Computed values

[r²SCAN+rVV10] CuAu2TiSe4 [P2/m, monoclinic]: ΔEf = -0.51 eV per atom
[r²SCAN+rVV10] Al4As2Se3 [P42/mcm, tetragonal]: theoretical bandgap = 0.89 eV
[HSE06] Sr3CaRu2H12 [P-4m2, tetragonal]: theoretical bandgap = 3.68 eV
[r²SCAN] spinel ZnCr2S4 [Fd-3m]: theoretical bandgap = 0.93 eV
[r²SCAN+rVV10] SbB2CO6 [P1, triclinic]: net magnetic moment μ = 0.00 Bohr magnetons per atom
[HSE06] AcAgO2 [R-3m, rhombohedral]: theoretical bandgap = 3.95 eV
[the RPA on the spins' coupling (on r²SCAN+U's orbitals)] ScMoO3 [R-3, rhombohedral]: RPA ferromagnetic stabilization energy = -256 meV per magnetic atom
[r²SCAN] Mn3Te4 [Fd-3m, cubic]: modulus of rigidity = 11 GPa, elastic modulus = 32 GPa
[r²SCAN] SmS [Fm-3m, cubic]: D_calc = 6.67 g/cc, decomposition energy (negative if stable) = -78 meV atom⁻¹, Fermi-level density of states = 0.44 per eV per atom [measured: density = 5.64 g/cm³ (pycnometry)]
[r²SCAN] AlSbSiO6 [P3, trigonal]: net magnetic moment μ = 0.00 Bohr magnetons per atom
[r²SCAN] Sm2CrNiSi4 [Pmmn, orthorhombic], (0 1 1) surface plane: vacuum work function = 3.36 eV
[r²SCAN+rVV10] Tl2Hg3Te4 [P21, monoclinic]: modulus of rigidity = 10.1 GPa, elastic modulus = 26.7 GPa
[r²SCAN] BaSnRuO5 [P-6m2, hexagonal]: volume = 13.2 Å^3/atom
[r²SCAN+rVV10] HfTiSe3 [C2/m, monoclinic]: theoretical bandgap = 0.00 eV
[r²SCAN] Na4B2O5 [C2/c, monoclinic]: ΔEf = -2.26 eV per atom
[r²SCAN] sodalite-type LaB3C3: ΔEf = -0.13 eV per atom
[r²SCAN] ZnNbF6 [Pmn21]: ΔEf = -2.98 eV per atom
[r²SCAN+U] CuMgCoO3 [C2]: D_calc = 5.62 g/cc, decomposition energy (negative if stable) = 45 meV atom⁻¹
[r²SCAN+rVV10] HgSnS [P21/m, monoclinic]: volume = 27.5 Å^3/atom
[r²SCAN] Sc2HfSi [I-4, tetragonal]: D_calc = 5.94 g/cc, decomposition energy (negative if stable) = 91 meV atom⁻¹, cohesive energy = 5.25 eV per atom, Fermi-level density of states = 0.84 per eV per atom
[r²SCAN] GaTiN [Pmmn, orthorhombic]: ΔEf = -1.24 eV per atom
[HSEsol] Cs2LiNbSe4 [C2, monoclinic]: theoretical bandgap = 2.72 eV
[r²SCAN] LiGdHfO4 [I-4m2]: volume = 13.6 Å^3/atom
[r²SCAN] BiVO4 [Cmce, orthorhombic]: ΔEf = -1.87 eV per atom
[r²SCAN+DMFT at 600 K with a fixed double counting, paramagnetic] Ta3V6MnSi2 [P3m1], double counting: fixed, bands: r2scan, kelvin: 600: theoretical paramagnetic-phase band gap from dynamical mean-field theory = 0.0 eV, DMFT quasiparticle mass enhancement m*/mb = 1.32, long-time μ_loc (DMFT) = 1.06 μ_B, instantaneous on-site magnetic moment m_inst (DMFT) = 2.41 μ_B
[r²SCAN+rVV10] Bi2WTe5 [P-1]: ΔEf = -0.17 eV per atom
[r²SCAN] Ag2HfO3 [P212121, orthorhombic]: volume = 15.1 Å^3/atom
[r²SCAN+rVV10] Y2CoSe2F4 [R3m, rhombohedral]: D_calc = 5.45 g/cc, decomposition energy (negative if stable) = 94 meV atom⁻¹, cohesive energy = 5.59 eV per atom
[r²SCAN] NaAgBiSnO6 [C2, monoclinic]: net magnetic moment μ = 0.00 Bohr magnetons per atom
[the learned potential PET-MAD, at its own relaxed structure and not DFT's] HfTi3O5 [P21]: MLIP-relaxed volume = 11.27 Å^3/atom, formation energy ΔEf with structures relaxed and evaluated by a machine-learned interatomic potential = -3.069 eV per atom, ΔE_MLIP vs. competing phases (all phases MLIP-relaxed) = 87 meV atom⁻¹
[r²SCAN] BaIrO4 [P1, triclinic]: bulk modulus B = 95 GPa
[r²SCAN] Mn2Ga6P [Cmm2, orthorhombic]: highest magnetic moment on any atom = 3.70 μ_B, Js = 0.00 T, Fermi-level spin polarization magnitude = 1 %